{"compound": "Si(111), with one H on each top Si atom", "system": "recoil ejection of SiH from the surface, kick along the outward normal to the group SiH as a whole, which has 3 Si-Si bonds to the surface and whose Si lies 1.50 Å below the highest atom, 1.15 nm² cell at 0 K, one trajectory after a recoil of 8.74 eV", "method": "r2SCAN molecular dynamics", "m(SiH) within the atomic spheres at t = 7.2 fs [μ_B]": 0.00, "m(SiH) within the atomic spheres at t = 15.06 fs [μ_B]": 0.00, "m(SiH) within the atomic spheres at t = 25.26 fs [μ_B]": 0.00, "m(SiH) within the atomic spheres at t = 37.77 fs [μ_B]": 0.36, "m(SiH) within the atomic spheres at t = 56.36 fs [μ_B]": 0.21, "m(SiH) within the atomic spheres at t = 79.9 fs [μ_B]": 0.25}